DFT (r2SCAN) run on ThPd (Pnma) finished: optical absorption per unit volume of a small spherical particle in water between 400 and 700 nm = 20 μm²/μm³, optical absorption per unit volume of a small spherical particle in water between 700 and 1350 nm = 3.9 μm²/μm³
DFT (r2SCAN) run on trigonal Ti₁₀Sb₆P (P3̄1m, No. 162) finished: optical absorption per unit volume of a small spherical particle in water between 400 and 700 nm = 16 μm²/μm³, optical absorption per unit volume of a small spherical particle in water between 700 and 1350 nm = 5.5 μm²/μm³